Within DFT-PBEsol, AlRh2W in P4/mmm, No. 123 is found to have a lowest zone-center optical phonon frequency (negative if imaginary) of 143.9 cm^-1.